Ga$_{Al}$ in OsAl (Pm-3m) (rich limits from the elemental reference phases or the onset of spontaneous vacancy formation, neglecting secondary compound phases) was studied in optB86b-vdW on r2SCAN geometries (remark: not checked against measurements), where its solution energy of Ga under Os-rich conditions, relative to bulk Ga equals 0.21 eV and its solution energy of Ga under Al-rich conditions, relative to bulk Ga equals 0.95 eV.

An O atom (neighbours Ga at 1.87 Å (which has 4 O), Ga at 1.89 Å (4 O), Ga at 2.15 Å (5 O)) in amorphous ternary oxide containing gallium and zinc in a mole ratio of 2 to 1 (sample 5, generated by quenching, no defect introduced, smeared by 1 eV, energy axis anchored to the peak position measured for ZnO) was studied in r2SCAN with half a core hole (remark: not checked against measurements; a learned potential made the glass), where its absolute height of the 1st of 3 peaks in the oxygen K-edge absorption spectrum equals 1.05 Mb, its σ$_{peak}$ (O K-edge, 2nd of 3 peaks) equals 1.26 Mb and its peak absorption cross section σ$_{peak}$ at the oxygen K edge (3rd peak out of 3) equals 0.91 Mb.

A neutral Si atom on C's site in clean diamond(001)-2×1 (1.01 nm² simulation cell) was studied in rev-vdW-DF2//r2SCAN+rVV10 (remark: r2SCAN+rVV10 missed its lab check; its electronic state is in doubt), where its segregation energy from layer 9 to layer 2, negative if favorable equals -2.43 eV, its energy change on moving the atom from the ninth to the third layer, between dimer rows equals -2.03 eV, its segregation energy from layer 9 to layer 4 (between dimer rows), negative if favorable equals -1.44 eV and its E(layer 6) − E(layer 9) equals -0.07 eV.

A Zn atom (neighbours O at 1.90, 1.96 and 2.00 Å; H at 1.67 Å; nearest metal Zn at 3.01 Å; 1.67 Å from the defect) at interstitial H (charge -1; as H on metal; nearest metals Zn at 1.7 Å, Zn at 1.8 Å, Zn at 2.7 Å, Zn at 3.0 Å and Zn at 3.3 Å) in amorphous Ga-Zn oxide (Ga:Zn = 1:2) was studied in HSE06 on r2SCAN geometries (remark: such values missed their lab check; a learned potential made the glass; usually not the lowest form at this charge; includes a lasting rearrangement of the glass), where its ⁶⁷Zn quadrupole coupling C_Q (eQV_zz/h) equals -11.0 MHz and its quadrupolar asymmetry equals 0.82.

the reaction Cu(cod)* → Cu(cyclo[CCH2CH2CHCHCH2CH2CH])* + H* on Al/Cu-terminated θ-CuAl2(101) (cod: 1,5-cyclooctadiene) was studied in harmonic transition-state theory on RPBE//rev-vdW-DF2, where its 200 °C forward rate constant, log10(k/s⁻¹) equals 0.3, its 300 °C forward rate constant, log10(k/s⁻¹) equals 2.4, its 400 °C forward rate constant, log10(k/s⁻¹) equals 3.9 and its log10 k$_b$ (s⁻¹ per site, unit coverages) at 300 °C equals 3.8.

Within G0W0@ωB97X-D3(BJ)//ωB97X-D3(BJ), gaseous GaClBr2 (name: dibromochlorogallium) (remark: not checked against measurements) is found to have an ionisation energy of occupied level 2, counted from the highest, degenerate levels grouped of 11.5 eV, an ionisation energy of occupied level 3, counted from the highest, degenerate levels grouped of 11.7 eV, an ionisation energy of occupied level 4, counted from the highest, degenerate levels grouped of 11.9 eV, an ionisation energy of occupied level 5, counted from the highest, degenerate levels grouped of 12.7 eV, an ionisation energy of occupied level 6, counted from the highest, degenerate levels grouped of 13.2 eV and an ionisation energy of occupied level 7, counted from the highest, degenerate levels grouped of 13.4 eV.

A top La atom (originally bonded to 8 Cl) carrying 3 I (the surface has 3 Cl fewer) on LaCl$_3$ (10-10) surface (in-plane supercell area: 1.96 nm2) was studied in r2SCAN+rVV10 (remark: a state may be metastable), where its net Bader charge on the La atom equals 2.03 e, its overall QTAIM (Bader) charge of the ligands equals -1.83 e, its outward shift of the La atom equals 0.10 angstrom, its minimum La-surface bond length equals 2.89 angstrom and its remaining surface coordination of the La atom, ligands excluded equals 5.

Within r2SCAN ΔSCF, an O atom (neighbours Zn at 2.05 Å (which has 4 O), In at 2.16 Å (5 O), In at 2.16 Å (5 O), In at 2.38 Å (6 O); 2.57 Å from the defect) at an O vacancy holding one H (charge -1; as H on metal; the missing O was bonded to 1 Ga and 2 Zn; nearest metals Zn at 1.6 Å, Ga at 1.6 Å, Zn at 2.6 Å, Zn at 2.7 Å and Zn at 3.4 Å) in a-InGaZnO (In:Ga:Zn = 2:1:1) (remark: not checked against measurements; a learned potential made the glass; it may ionize in a larger cell; metals trap two of the electrons, and in HSE06 such forms are almost never as stable as charge +1; without the cell's charged background, about 0.2 eV higher per unit of positive charge) is found to have an O 1s binding energy relative to the average for oxygen in the defect-free film of -0.41 eV.

the reaction Ru(PhEt)(chd)* + O* → Ru(cyclo[CH2CHCHCHCHCH])(PhEt)* + OH* on Ru(10-11) (PhEt: ethylbenzene, chd: 1,3-cyclohexadiene) was studied in harmonic transition-state theory on rev-vdW-DF2 (remark: this method missed its lab check on barriers; an adsorbed state has a lower form, perhaps behind a barrier; a lower path, on which other bonds change too, may exist), where its lg(k$_f$/s⁻¹) at 200 °C, site-normalised, unit coverages equals -7.1, its lg(k$_f$/s⁻¹) at 300 °C, site-normalised, unit coverages equals -3.5 and its lg(k$_f$/s⁻¹) at 400 °C, site-normalised, unit coverages equals -1.0.

Mn$_{Sn}$ in tetragonal rutile tin dioxide (neutral defect with 3 unpaired electrons, directionally averaged) was studied in r2SCAN + T-matrix and Boltzmann transport (remark: this method missed its lab check; leaves out scattering by the defect's spin or reorientation), where its critical defect concentration for a 10% drop in κ$_L$ at 300 K equals 6.9e+19 cm⁻³.

Within RPBE on rescaled r2SCAN geometries, interstitial N in RuO2 (P42/mnm) (N takes a site of O and pushes that atom out, under 1 bar of N2, if no compound forms) (remark: not checked against measurements; run without spin, though r2SCAN would give the crystal moments) is found to have a common logarithm of the equilibrium N-to-host atom ratio in solid solution at 100 °C of -60.2, a common logarithm of the equilibrium N-to-host atom ratio in solid solution at 400 °C of -35.2 and a common logarithm of the equilibrium N-to-host atom ratio in solid solution at 800 °C of -23.5.

Within rev-vdW-DF2, CH$_2$CCHCCH$_2$(ads) → CH$_2$CCHCCH(ads) + H(ads) on NiSi(010) (Ni/Si termination, b < a < c) (remark: the barrier may be too low, as DFT didn't follow the whole path) is found to have a d$_{TS}$(C-H), breaking bond of 1.88 angstrom, a magnitude of the imaginary frequency at the transition state in the rigid-slab approximation of 589 cm-1, a net adsorbate charge at the transition state from Bader analysis of -2.67 e and a ZPE difference between transition state and initial state of -0.17 eV.

Within r2SCAN, an O atom (bonded to 2 In and 2 Zn; 3.95 Å from the defect) at an O vacancy (charge 0; the missing O was bonded to 1 In, 2 Ga and 1 Zn; nearest metals In at 1.6 Å, Ga at 1.7 Å, Ga at 2.3 Å, Zn at 2.8 Å and Ga at 3.4 Å) in amorphous In-Ga-Zn oxide (In:Ga:Zn = 2:3:1) (remark: not checked against measurements; a learned potential made the glass; with the core hole its sign may differ) is found to have an initial-state O 1s binding energy relative to the average for oxygen in the defect-free film of -0.05 eV and a change in the atom's initial-state O 1s binding energy on introducing the defect of 0.01 eV.

Within r2SCAN+rVV10, SiHMe3 adsorbed on bare Cu2O(111) (molecular adsorption, coverage 0.81 nm⁻²) (remark: at best metastable, as a reacted form is lower in r2SCAN+rVV10) is found to have a distortion energy of the surface on adsorption of 0.18 eV, a deformation energy of the adsorbate of 0.18 eV, an E$_{int}$ between the deformed adsorbate and surface of -1.52 eV and a non-local van der Waals contribution to the adsorption energy of -0.36 eV.

Within HSE06//r2SCAN+rVV10, a single Zn adatom on monolayer 1T-ZrS2 (remark: the same calculation in r2SCAN+rVV10 missed its lab check on barriers; the program warned about an electronic state; may depend on the cell and k-mesh) is found to have an adatom migration barrier for hopping in the most favorable direction of 0.100 eV.

Within rev-vdW-DF2, the band of the Si-O stretch of OH bonded to Si (mixed with the motion of the slab's own bonds; one mode per cell) at the reacting site before the step O-HfCl3* + H → O-HfCl2* + HCl (earlier: HfCl4 binds at O-H and loses Cl as HCl) on α-cristobalite SiO2(101) with 4.9 single silanols per nm² (1.6 nm² cell) is found to have a d$_{avg}$ of the bonds involved in the stretching mode of 1.647 angstrom.

Ti$_{Hf}$ in zircon-type hafnium silicate (charge -1, spin 1/2, about D2d symmetry, nucleus: O with 1 Si at 1.61 Å, 1 Ti at 2.12 Å and 1 Hf at 2.20 Å, 2.12 Å from the atom with the most spin, mean of 4 alike) was studied in PBEsol on HSE06 geometries, where its isotropic ¹⁷O HFCC equals 7.21 MHz, its ¹⁷O anisotropic HFCC A$_{aniso}$ (A∥ = A$_{iso}$ + 2A_aniso) equals -1.74 MHz, its ¹⁷O quadrupolar coupling constant C$_Q$ equals 2.82 MHz and its spin-up minus spin-down electron count in the atom's Voronoi cell equals 0.020 electrons.

Rh$_{i}$ in NbN (niobium nitride) (P-6m2) was studied in optB86b-vdW on r2SCAN geometries (remark: not checked against measurements), where its Rh defect formation energy (reference: elemental bulk Rh) equals 9.94 eV.

Fe on Ga's site next to Mg on Ga's site in wurtzite GaN (P63mc) (charge 0, spin 2, about Cs symmetry, nucleus: Fe with 4 N at 1.85 to 1.93 Å, part of the defect and with the most spin) was studied in HSE06, where its spin-up minus spin-down electron count in the atom's Voronoi cell equals 3.747 electrons, its s-orbital spin population in the atom's PAW sphere equals 0.019 electrons, its net p-electron spin within the atom's projector augmented-wave sphere equals 0.072 electrons and its N$_d$↑ − N$_d$↓ in the atom's PAW sphere equals 3.575 electrons.

The C$_{O}$–F$_{O}$ center in ferroelectric orthorhombic hafnium oxide (charge +1, at a 3-fold site of O, C1 symmetry, local vibrational mode: the only one, an asymmetric Hf-C-Hf stretch) was studied in r2SCAN (remark: its lab check passed, but had no case like this; the structure may be metastable in r2SCAN; may lie within the host's longitudinal optical band), where its ¹²C→¹³C isotope shift of the harmonic frequency for the defect's C atom equals -24.2 cm-1.

An In atom (bonded to 4 O; 3.83 Å from the defect) at an O vacancy with one H 2.8 Å away (charge -1; as H on metal; the missing O was bonded to 2 Ga and 2 Zn; the metals nearest to the vacant site are Ga at 1.5 Å, Ga at 1.6 Å, Zn at 2.5 Å, Zn at 2.8 Å and Ga at 3.6 Å) in amorphous InGaZnO4 of low density (5.24 g/cm³) was studied in LAK on r2SCAN geometries (remark: such values missed their lab check, which had only other elements; a learned potential made the glass; metals trap two of the electrons, and in HSE06 such forms are almost never as stable as charge +1), where its ¹¹⁵In quadrupolar coupling constant C_Q equals -440 MHz.

Within RPBE on r2SCAN geometries, Ge on Nb's site in Nb4N3 (I4/mmm) (the lowest of the inequivalent sites) (remark: not checked against measurements) is found to have a heat of solution of germanium (references: bulk Ge and bulk Nb) of 2.75 eV.

Within rev-vdW-DF2, CHC(C)O adsorbed on Ir(100) (remark: this method missed its lab check) is found to have an energy of formation from CH$_4$(g), H$_2$O(g) and H$_2$(g) of 3.55 eV.

The recoil ejection of Cl from the surface of initially clean Cu(110) with 8.4 Cl atoms added per nm² (momentum imparted along the outward normal to Cl lying 0.41 Å below the uppermost atom and held to the surface by 3 Cl-Cu bonds, 0.72 nm² surface cell at 0 K) was studied in r2SCAN, where its mean length of its Cl-Cu bonds to the surface before the kick equals 2.48 angstrom, its q$_{Bader}$ of the kicked Cl (before the kick) equals -0.51 e and its mean Bader charge on the bonded Cu neighbors before the kick equals 0.22 e.

The band of the antisymmetric N-H stretch of hydrogen-bonded NH2 bonded to Si (4 modes per cell) at the reacting site before the step N-H* + Hf(NMe2)4 → N-Hf(NMe2)3* + HNMe2 on β-Si$_3$N$_4$(10-10) with NH$_2$ and NH coverages of 4.5 and 4.5 nm⁻² (slab model with a cell area of 1.3 nm²) was studied in PBEsol (remark: not checked against measurements), where its IR band intensity per simulation cell (electric field along the surface normal) equals 2.1 km/mol.

Within rev-vdW-DF2, interstitial fluorine just below the silicon-terminated (110) surface of Mo$_3$Si (fluorine overlayer of 4.4 atoms/nm² (3 per cell), most loosely bound atom at its most stable interstitial site within a depth of 2.15 Å, others left adsorbed) is found to have a height of the fluorine atom over the uppermost atoms of the pristine surface of -2.62 angstrom, a F–Si nearest-neighbour distance of 1.84 angstrom, a F–Mo nearest-neighbour distance of 2.11 angstrom, a distance from F to its nearest F neighbor in the adlayer of 5.61 angstrom and a QTAIM charge of F of -0.92 e.

An In atom (bonded to 6 O; 3.80 Å from the defect) at an O vacancy holding one H (charge -1; as H on metal; the missing O was bonded to 3 In; nearest metals In at 2.1 Å, In at 2.2 Å, In at 2.3 Å, Zn at 3.1 Å and Zn at 3.2 Å) in amorphous ternary oxide containing indium and zinc in a mole ratio of 1 to 1 was studied in r2SCAN (remark: not checked against measurements; a learned potential made the glass; it may ionize in a larger cell; metals trap two of the electrons, and in HSE06 such forms are almost never as stable as charge +1; without the cell's charged background, about 0.2 eV higher per unit of positive charge; with the core hole its sign may differ), where its initial-state In 1s binding energy relative to the average for indium in the defect-free film equals -0.41 eV and its change in the atom's initial-state In 1s binding energy on introducing the defect equals -0.07 eV.

Within rev-vdW-DF2 with HSE06 band edges, F$_{i}$ in MgZn$_3$Se$_4$ (P-43m) (ordered alloy, chemical potentials referenced to the elemental phases) (remark: a lower state may be missing; not checked against measurements) is found to have a defect formation energy with E$_F$ halfway between the VBM and CBM of -2.44 eV and an equilibrium charge state for a mid-gap Fermi level of -1 e.

Within ωB97X-D3(BJ), gaseous In(CH3CH2O)Cl2 is found to have a dipole moment μ of 1.97 D.

An O atom (bonded to 2 Ga and 1 Zn; to 1 In, 1 Ga and 1 Zn without the defect; 2.60 Å from the defect) at interstitial H (charge -1; as H on metal; nearest metals Zn at 1.8 Å, In at 1.9 Å, Ga at 2.9 Å, Zn at 2.9 Å and In at 3.1 Å) in a-InGaZnO (In:Ga:Zn = 1:4:1) was studied in r2SCAN (remark: such values missed their lab check; a learned potential made the glass; usually not the lowest form at this charge; the sign means little, as η is near 1), where its ¹⁷O quadrupolar coupling constant C_Q equals 4.78 MHz and its quadrupolar asymmetry equals 0.92.

ferroelectric orthorhombic HfO$_2$ (space group Pca21) with 1.56% of the anion sites occupied by N and 1.56% by F (σ = 0, Hf$_{32}$O$_{62}$NF cell, uniform +P → tetragonal → −P switching) was studied in PBEsol (remark: the same calculation in r2SCAN+rVV10 missed its lab check; real films switch at far lower fields), where its intrinsic coercive field from the maximum slope of the switching path, forward equals 19.2 MV/cm and its intrinsic coercive field from the maximum slope of the switching path, backward equals 17.8 MV/cm.

Within RPBE//rev-vdW-DF2, the reaction Ti(N(CH3)2)2(Cp)* → Ti(N(CH3)2)(Cp)* + N(CH3)2* on Si/Ti-terminated C54-TiSi2(131) (axes a < b < c) (remark: this method puts whole depositions too far uphill) is found to have a ΔE$_r$ (each adsorbed species calculated separately) of -0.86 eV.